Simulation summary

When a nitrogen–copper defect pair (N_O–Cu_Zn) in wurtzite ZnO (space group P6_3mc) (Q = 0, S = 1, ~C1) is calculated with PBEsol on HSE06 geometries, the net spin on all the Cu atoms is 0.70 electrons, the net spin on all the N atoms is 0.61 electrons, the net spin on all the O atoms is 0.50 electrons and the net spin on all the Zn atoms is 0.19 electrons.
We ran HSE06 on copper replacing hafnium in ordered Hf0.5Zr0.5O2 (space group Pc) (spin-3/2 center of approximate C1 symmetry in the +2 charge state, polar o-phase, Hf and Zr ordered on alternate (001) planes) (remark: a lower, rearranged state exists) and found that its net spin on all the Cu atoms is 0.00 electrons, its net spin on all the Hf atoms is -0.04 electrons, its net spin on all the O atoms is 3.09 electrons and its net spin on all the Zr atoms is -0.05 electrons.
When copper replacing silicon in alpha-quartz SiO2 (space group P3_221) (q = 0, S = 3/2, approximately C2 symmetry) is calculated with HSE06, the net spin on all the Cu atoms is 1.17 electrons, the net spin on all the O atoms is 1.81 electrons and the net spin on all the Si atoms is 0.02 electrons.
When Cu on Ti's site in anatase TiO2 (space group I41/amd) (charge 0, spin 3/2, about C2v symmetry) is calculated with HSE06 (remark: a lower, rearranged state exists), the net spin on all the Cu atoms is 1.09 electrons, the net spin on all the O atoms is 1.92 electrons and the net spin on all the Ti atoms is -0.02 electrons.
When the copper interstitial in zincblende Si0.5Ge0.5 (space group F-43m) (ordered alloy, 0 charge state, S = 1/2, approximately Td symmetry) is calculated with r²SCAN on HSE06 geometries (remark: probably depends on the cell's size), the net spin on all the Cu atoms is 0.13 electrons, the net spin on all the Ge atoms is 0.28 electrons and the net spin on all the Si atoms is 0.59 electrons.
When copper replacing silicon in sinoite (Si2N2O) (Q = -1, S = 1, ~C1) is calculated with PBEsol on HSE06 geometries, the net spin on all the Cu atoms is 0.83 electrons, the net spin on all the N atoms is 0.89 electrons, the net spin on all the O atoms is 0.20 electrons and the net spin on all the Si atoms is 0.07 electrons.
When Cu on Si's site in diamond cubic Si (space group Fd-3m) (charge -2, spin 1/2, about Cs symmetry) is calculated with r²SCAN on HSE06 geometries, the net spin on all the Cu atoms is 0.21 electrons and the net spin on all the Si atoms is 0.79 electrons.